1. gaseous n-Si4H10, name: tetrasilane: r2SCAN-D4//ωB97X-D3(BJ) (remark: this method's mean absolute error is over its lab check's limit) VIE 9.47 eV, adiabatic EA 0.35 eV
2. gaseous GeO(OH)2, name: dihydroxooxogermanium: r2SCAN-D4//ωB97X-D3(BJ) (remark: not checked against measurements) VIE 10.50 eV, AIE 10.14 eV, vertical electron affinity 0.41 eV, adiabatic EA 1.54 eV, vertical detachment energy of the anion 2.72 eV
3. gaseous GaF2(NH2), name: amidodifluorogallium: CCSD(T)//ωB97X-D3(BJ) VIE 10.96 eV
4. gaseous InHI2, name: hydridodiiodoindium: CCSD(T)//ωB97X-D3(BJ) (remark: not checked against measurements) VIE 9.44 eV, AIE 9.13 eV, adiabatic EA 1.84 eV
5. gaseous GeO2, name: germanium dioxide: B2GP-PLYP-D3(BJ)//ωB97X-D3(BJ) (remark: spin-contaminated) VIE 12.26 eV
6. gaseous HOI, name: hypoiodous acid: CCSD(T)//ωB97X-D3(BJ) (remark: not checked against measurements) VIE 9.73 eV, AIE 9.69 eV, vertical electron affinity 0.55 eV, adiabatic EA 1.50 eV, vertical detachment energy of the anion 2.70 eV
7. gaseous NbCl5(CO), name: carbonylpentachloroniobium: ωB97M-V//ωB97X-D3(BJ) (remark: not checked against measurements) VIE 10.94 eV, AIE 10.00 eV, vertical electron affinity 3.01 eV, adiabatic EA 3.47 eV, vertical detachment energy of the anion 3.83 eV
8. gaseous InF2I, name: difluoroiodoindium: CCSD(T)//ωB97X-D3(BJ) (remark: not checked against measurements) VIE 10.67 eV, AIE 10.17 eV, adiabatic EA 2.38 eV
9. gaseous LaH2(NH2), name: amidodihydridolanthanum: B2GP-PLYP-D3(BJ)//ωB97X-D3(BJ) (remark: not checked against measurements) VIE 8.43 eV, adiabatic IP (cation undergoes rearrangement) 6.33 eV, vertical electron affinity 0.47 eV, adiabatic EA 0.59 eV, vertical detachment energy of the anion 0.66 eV
10. gaseous SiFI3, name: fluorotriiodosilane: r2SCAN-D4//ωB97X-D3(BJ) (remark: this method's mean absolute error is over its lab check's limit) VIE 9.09 eV
11. gaseous Ni(MeCp)(OH), name: hydroxo(methylcyclopentadienyl)nickel: B2GP-PLYP-D3(BJ)//ωB97X-D3(BJ) (remark: not checked against measurements) VIE 8.30 eV, AIE 8.01 eV
12. gaseous MoSCl3, name: trichlorosulfidomolybdenum: PBE0-D3(BJ)//ωB97X-D3(BJ) (remark: not checked against measurements) VIE 8.44 eV, AIE 8.23 eV, vertical electron affinity 2.75 eV, adiabatic EA 3.10 eV, vertical detachment energy of the anion 3.35 eV